DFT results

When tetragonal chalcocite (cuprous sulfide) (uniaxially strained by +1% along [110]) is calculated with r2SCAN+D3(BJ)-ATM (remark: doubtful), the harmonic mean of the directional hole effective masses is 0.985 m0. Measurements on unstrained Cu2S (γ) find a hole mass of 3 m_e (optical).
When tetragonal ordered Ge0.5Sn2.5N4 (I-4, #82) is calculated with r²SCAN (remark: doubtful), the harmonic mean of the directional hole effective masses is 1.684 m0.
We ran PBEsol on alpha-cristobalite silicon dioxide (P41212, #92) (uniaxially strained by +2.4% along [100]) and found that its harmonic mean of the directional hole effective masses is 1.697 m0, its energy relative to the unstrained structure is 0.880 meV/atom and its tension-positive uniaxial stress is 1.151 GPa.
We ran LDA on rhombohedral Al3GaCdZnO8 (R3m, #160) and found that its harmonic mean of the directional hole effective masses is 0.992 m0.
We ran GFN1-xTB (tight binding) on trigonal ordered WS0.25Se1.75 (P3m1, #156) ((0001)-plane biaxial strain: -2.4%) and found that its harmonic mean of the directional hole effective masses is 1.225 m0, its energy relative to the unstrained structure is 14.46 meV/atom and its average in-plane normal stress (+ tensile, − compressive) is -5.442 GPa.
We ran r²SCAN on orthorhombic Zn3SeTe2 (C222, #21) (remark: doubtful) and found that its harmonic mean of the directional hole effective masses is 0.340 m0.
We ran SCAN on tetragonal NbNaO2S (P4/mmm, #123) (10 GPa) (remark: doubtful) and found that its harmonic mean of the directional hole effective masses is 0.318 m0.
We ran PBEsol on monoclinic AlB3N3P (Cm, #8) (remark: doubtful) and found that its harmonic mean of the directional hole effective masses is 0.391 m0.
When orthorhombic TaAgCs2S4 (Fddd, #70) is calculated with AM05, the harmonic mean of the directional hole effective masses is 1.695 m0.
We ran PBEsol+D3 on tetragonal Pb2CsBr5 (I4/mcm, #140) and found that its harmonic mean of the directional hole effective masses is 1.248 m0.
We ran PBE+D3(BJ) on orthorhombic Si2GeO6 (C222, #21) ((010)-plane biaxial strain: -1%) (remark: doubtful) and found that its harmonic mean of the directional hole effective masses is 2.841 m0.
We ran GLLB-SC on monoclinic ordered Cd0.75Zn0.25Se (Cm, #8) ((010)-plane biaxial strain: +2%) and found that its harmonic mean of the directional hole effective masses is 0.275 m0.
When rhombohedral Nb2Na2O3S3 (R3, #146) is calculated with PBE, the harmonic mean of the directional hole effective masses is 0.906 m0.
When tetragonal ordered Sn0.5Ge0.5S2 (I-4, #82) (uniaxially strained by +0.8% along [100]) is calculated with mBJ (remark: doubtful), the harmonic mean of the directional hole effective masses is 0.831 m0.
We ran PBE on monoclinic GaSc5N6 (C2/m, #12) and found that its harmonic mean of the directional hole effective masses is 0.469 m0.
We ran TPSS on monoclinic WSnO5 (Cc, #9) (uniaxially strained by -2% along [010]) (remark: doubtful) and found that its harmonic mean of the directional hole effective masses is 7.887 m0.
We ran PBEsol on ZnMgFeH6 (F-43m) (remark: doubtful) and found that its harmonic mean of the directional hole effective masses is 8.066 m0.
We ran PBEsol on rhombohedral octalithium plumbate (Li8PbO6) (R-3, #148) (remark: doubtful) and found that its harmonic mean of the directional hole effective masses is 1.521 m0.
When trigonal ordered Ga0.75Al0.25P (P3m1, #156) (uniaxially strained by +2% along [0001]) is calculated with WC, the harmonic mean of the directional hole effective masses is 0.273 m0.
We ran PBE on orthorhombic AgNa4Cl5 (Immm, #71) (remark: doubtful) and found that its harmonic mean of the directional hole effective masses is 1.562 m0.
We ran PBEsol+U on Pb2HfTiO6 (P4mm) and found that its harmonic mean of the directional hole effective masses is 0.508 m0.
We ran PBEsol on Li5SbO5 (C2/m) (remark: doubtful) and found that its harmonic mean of the directional hole effective masses is 1.398 m0.
When rhombohedral In2ScYO6 (R3, #146) is calculated with mBJ, the harmonic mean of the directional hole effective masses is 1.847 m0.
We ran PBE on orthorhombic NbTa2AsO10 (Amm2, #38) (remark: doubtful) and found that its harmonic mean of the directional hole effective masses is 2.548 m0.
When Sc3InAlN5 (R3m) (-2% uniaxial strain along [1-100]) is calculated with PBE, the harmonic mean of the directional hole effective masses is 0.564 m0, the energy relative to the unstrained structure is 4.765 meV/atom and the tension-positive uniaxial stress is -6.761 GPa.
When pyrochlore silver tantalate ((110)-plane biaxial strain: +2.4%) is calculated with PBE (remark: doubtful), the harmonic mean of the directional hole effective masses is 1.104 m0.
We ran r²SCAN on Zr3PtS8 (R-3m) (-1% biaxial strain in the (11-20) plane) and found that its harmonic mean of the directional hole effective masses is 0.645 m0.
When monoclinic YYbH2O4 (Pm, #6) is calculated with PBEsol (remark: doubtful), the harmonic mean of the directional hole effective masses is 1.388 m0.
We ran PBE on orthorhombic Mg2BaS3 (Cmcm, #63) and found that its harmonic mean of the directional hole effective masses is 1.753 m0.
When triclinic SnMg4GeSi2N8 (P1, #1) (uniaxially strained by -2% along [001]) is calculated with PBEsol, the harmonic mean of the directional hole effective masses is 1.701 m0, the energy relative to the unstrained structure is 2.822 meV/atom and the tension-positive uniaxial stress is -3.885 GPa.
We ran r2SCAN+D3(BJ) on trigonal Ga7InSe7S (P3m1, #156) (shear strain of +0.75% between the [1-100] and [0001] directions) and found that its harmonic mean of the directional hole effective masses is 0.353 m0, its energy relative to the unstrained structure is 0.034 meV/atom and its σ_shear is 0.069 GPa.
We ran PBE on orthorhombic Ti2PbSrO6 (Imm2, #44) (+3% [001] uniaxial strain, lateral dimensions fixed) (remark: doubtful) and found that its harmonic mean of the directional hole effective masses is 1.265 m0.